* CaMg₂Au₂Ga₂ in R-3m: r2SCAN imaginary dielectric function ε_2 (interband only) at 0.5 eV 38, imaginary dielectric function ε_2 (interband only) at 0.75 eV 45, imaginary dielectric function ε_2 (interband only) at 1 eV 32, imaginary dielectric function ε_2 (interband only) at 1.25 eV 22, imaginary dielectric function ε_2 (interband only) at 1.5 eV 14, imaginary dielectric function ε_2 (interband only) at 2 eV 6.1
* TaNiPd₂ in Pmmn: r2SCAN imaginary dielectric function ε_2 (interband only) at 0.5 eV 33, imaginary dielectric function ε_2 (interband only) at 0.75 eV 25, imaginary dielectric function ε_2 (interband only) at 1 eV 28, imaginary dielectric function ε_2 (interband only) at 1.25 eV 24, imaginary dielectric function ε_2 (interband only) at 1.5 eV 27, imaginary dielectric function ε_2 (interband only) at 2 eV 30
* Sc₂Ir₅InB₂ in P4/mbm: r2SCAN imaginary dielectric function ε_2 (interband only) at 0.5 eV 42, imaginary dielectric function ε_2 (interband only) at 0.75 eV 24, imaginary dielectric function ε_2 (interband only) at 1 eV 19, imaginary dielectric function ε_2 (interband only) at 1.25 eV 23, imaginary dielectric function ε_2 (interband only) at 1.5 eV 23, imaginary dielectric function ε_2 (interband only) at 2 eV 22
* Sr₂LaPt₉ in R-3m: r2SCAN imaginary dielectric function ε_2 (interband only) at 3 eV 13, imaginary dielectric function ε_2 (interband only) at 5 eV 6.4
* half-Heusler HoPdBi: r2SCAN imaginary dielectric function ε_2 (interband only) at 3 eV 15, imaginary dielectric function ε_2 (interband only) at 5 eV 11
* Ba₂Mg₃Ga in R-3m: r2SCAN imaginary dielectric function ε_2 (interband only) at 3 eV 9.0, imaginary dielectric function ε_2 (interband only) at 5 eV 2.6
* Ca₃Pt₈Bi in R3m: r2SCAN imaginary dielectric function ε_2 (interband only) at 3 eV 14, imaginary dielectric function ε_2 (interband only) at 5 eV 6.7
* Zr2Cu in C2/m: r2SCAN imaginary dielectric function ε_2 (interband only) at 0.5 eV 77, imaginary dielectric function ε_2 (interband only) at 0.75 eV 48, imaginary dielectric function ε_2 (interband only) at 1 eV 45, imaginary dielectric function ε_2 (interband only) at 1.25 eV 38, imaginary dielectric function ε_2 (interband only) at 1.5 eV 36, imaginary dielectric function ε_2 (interband only) at 2 eV 22
* V₇Si in I4/mmm: r2SCAN imaginary dielectric function ε_2 (interband only) at 3 eV 24, imaginary dielectric function ε_2 (interband only) at 5 eV 8.4
* Y₄RuGa₁₂ in Im-3m: r2SCAN imaginary dielectric function ε_2 (interband only) at 0.5 eV 114, imaginary dielectric function ε_2 (interband only) at 0.75 eV 63, imaginary dielectric function ε_2 (interband only) at 1 eV 28, imaginary dielectric function ε_2 (interband only) at 1.25 eV 31, imaginary dielectric function ε_2 (interband only) at 1.5 eV 37, imaginary dielectric function ε_2 (interband only) at 2 eV 19
* MgHf₂Ag in P4mm: r2SCAN imaginary dielectric function ε_2 (interband only) at 0.5 eV 29, imaginary dielectric function ε_2 (interband only) at 0.75 eV 34, imaginary dielectric function ε_2 (interband only) at 1 eV 31, imaginary dielectric function ε_2 (interband only) at 1.25 eV 30, imaginary dielectric function ε_2 (interband only) at 1.5 eV 33, imaginary dielectric function ε_2 (interband only) at 2 eV 25
* BaAu₄Sn₄ in C2/m: r2SCAN imaginary dielectric function ε_2 (interband only) at 3 eV 11, imaginary dielectric function ε_2 (interband only) at 5 eV 5.0
* Sc6As2Te3Se in C2/m: r2SCAN imaginary dielectric function ε_2 (interband only) at 0.5 eV 26, imaginary dielectric function ε_2 (interband only) at 0.75 eV 5.8, imaginary dielectric function ε_2 (interband only) at 1 eV 4.3, imaginary dielectric function ε_2 (interband only) at 1.25 eV 10, imaginary dielectric function ε_2 (interband only) at 1.5 eV 11, imaginary dielectric function ε_2 (interband only) at 2 eV 6.6
* ScAuSi in P6₃mc: r2SCAN imaginary dielectric function ε_2 (interband only) at 3 eV 18, imaginary dielectric function ε_2 (interband only) at 5 eV 9.4
* YRh5P2 in Immm: r2SCAN imaginary dielectric function ε_2 (interband only) at 3 eV 15, imaginary dielectric function ε_2 (interband only) at 5 eV 7.6
* Y₅Rh₂Au₂ in Cmce: r2SCAN imaginary dielectric function ε_2 (interband only) at 0.5 eV 64, imaginary dielectric function ε_2 (interband only) at 0.75 eV 44, imaginary dielectric function ε_2 (interband only) at 1 eV 37, imaginary dielectric function ε_2 (interband only) at 1.25 eV 30, imaginary dielectric function ε_2 (interband only) at 1.5 eV 24, imaginary dielectric function ε_2 (interband only) at 2 eV 18
* Ca3Zn4Si4 in Immm: r2SCAN imaginary dielectric function ε_2 (interband only) at 3 eV 26, imaginary dielectric function ε_2 (interband only) at 5 eV 5.8
* Zn₂Al₇ in P-31m: r2SCAN imaginary dielectric function ε_2 (interband only) at 0.5 eV 67, imaginary dielectric function ε_2 (interband only) at 0.75 eV 78, imaginary dielectric function ε_2 (interband only) at 1 eV 47, imaginary dielectric function ε_2 (interband only) at 1.25 eV 27, imaginary dielectric function ε_2 (interband only) at 1.5 eV 25, imaginary dielectric function ε_2 (interband only) at 2 eV 30
* Ca2Pd3Ge4Si in P-4m2: r2SCAN imaginary dielectric function ε_2 (interband only) at 0.5 eV 75, imaginary dielectric function ε_2 (interband only) at 0.75 eV 50, imaginary dielectric function ε_2 (interband only) at 1 eV 27, imaginary dielectric function ε_2 (interband only) at 1.25 eV 22, imaginary dielectric function ε_2 (interband only) at 1.5 eV 16, imaginary dielectric function ε_2 (interband only) at 2 eV 13
* Ti2NbFe5B2 in P4/mbm: r2SCAN imaginary dielectric function ε_2 (interband only) at 3 eV 25, imaginary dielectric function ε_2 (interband only) at 5 eV 11
* TiW₃B₄ in Pmm2: r2SCAN imaginary dielectric function ε_2 (interband only) at 0.5 eV 66, imaginary dielectric function ε_2 (interband only) at 0.75 eV 44, imaginary dielectric function ε_2 (interband only) at 1 eV 42, imaginary dielectric function ε_2 (interband only) at 1.25 eV 31, imaginary dielectric function ε_2 (interband only) at 1.5 eV 28, imaginary dielectric function ε_2 (interband only) at 2 eV 18
* Sr₂Mg₃ZnGe₄ in P-4m2: r2SCAN imaginary dielectric function ε_2 (interband only) at 3 eV 23, imaginary dielectric function ε_2 (interband only) at 5 eV 6.3
* Ba₂Pd₆GaAs in R-3m: r2SCAN imaginary dielectric function ε_2 (interband only) at 3 eV 9.8, imaginary dielectric function ε_2 (interband only) at 5 eV 4.9
* La4PdS7 in C2/m: r2SCAN imaginary dielectric function ε_2 (interband only) at 0.5 eV 1.5, imaginary dielectric function ε_2 (interband only) at 0.75 eV 2.8, imaginary dielectric function ε_2 (interband only) at 1 eV 2.1, imaginary dielectric function ε_2 (interband only) at 1.25 eV 2.5, imaginary dielectric function ε_2 (interband only) at 1.5 eV 2.6, imaginary dielectric function ε_2 (interband only) at 2 eV 1.8